Calculations on MgMoN2 in P6_3/mmc (biaxially strained by -1.5% in the (0001) plane) with GW (G0W0 from PBEsol) yield a calculated band gap of 1.44 eV.

Calculations on Ba3RuSb2O6 in P-3m1 with r²SCAN yield a calculated band gap of 0.00 eV.

Calculations on MoW3S3Se5 in P3m1 with HSE06+D3(BJ) (remark: doubtful) yield a calculated band gap of 0.51 eV.

With DD-r2SCANH, we obtain for Al2Si2O7 in P2_1/c a calculated band gap of 9.18 eV.

Calculations on HfSnO4 in Pm with HSE (remark: doubtful: the cells may differ in a second way, such as a distortion that only some of them made, so their differences needn't come from the stated change) yield a calculated band gap of 3.69 eV.

With SG4, we obtain for Mg3AlB8 in P6/mmm a calculated band gap of 0.00 eV.

With GGA-PBEsol, we obtain for PdFe6 in C2/m a calculated band gap of 0.00 eV.

Calculations on Cs2SiF6 in Fm-3m (in the Cs2GeF6 lattice) with evGW@r2SCAN yield a calculated band gap of 12.27 eV.

With HSE, we obtain for CdSiN2 in I-42d a calculated band gap of 3.08 eV.

Calculations on SbAsSe4 in P-1 with GLLB-SC yield a calculated band gap of 1.80 eV.

With HSE, we obtain for Zr4Pt2NiPd in Pm (biaxially strained by +0.8% in the (001) plane) a calculated band gap of 0.00 eV.

With r2SCAN+rVV10, we obtain for Mg2Zn3S2Te3 in R3m (uniaxial strain ε = -1% along [1-100]) a calculated band gap of 1.04 eV.

Calculations on CdZn4S2Se3 in Imm2 (-3% biaxial strain in the (100) plane) with HSE yield a calculated band gap of 2.31 eV.

With HISS, we obtain for Hg8Cd2SeS5Te4 in Cm (in the Pb8Cd2SeS5Te4 lattice) a calculated band gap of 0.00 eV.

Calculations on Ni3PdPt4Sn4 in Cm with SOGGA yield a calculated band gap of 0.00 eV.

Calculations on FeB-type TiSi in Pnma (sheared by +2.25% between the [001] and [010] axes) with HSE12s yield a calculated band gap of 0.00 eV. Experimentally, unstrained TiSi (Pnma) has a band gap of 0 eV (metallic, no gap).

Calculations on C5N4 in R3c (sheared by +4.5% between the [1-100] and [11-20] axes) with DD-RSH-CAM yield a calculated band gap of 10.18 eV.

With r²SCAN, we obtain for Sr2Ca4SeTe5 in C2/m (uniaxial strain ε = -1% along [010]) a calculated band gap of 2.01 eV.

With GGA-PBEsol, we obtain for GaAlS2 in I4/mcm (remark: doubtful: the gap is so narrow that the bands may be crossed or inverted) a calculated band gap of 0.04 eV.

Calculations on AgCd2GaTe4 in I-42m with HSE yield a calculated band gap of 1.40 eV.

With rev-vdW-DF2, we obtain for Mg2CdI6 in C2/m (P = 2 GPa) a calculated band gap of 2.16 eV.

Calculations on Zn2VSe4 in I-4 with GGA-PBEsol yield a calculated band gap of 0.00 eV.

Calculations on H4GeNCl3 in R3 with r2SCAN+rVV10 yield a calculated band gap of 2.50 eV.

With GGA-PBEsol, we obtain for Ti4RuFe3 in I4/mmm a calculated band gap of 0.00 eV.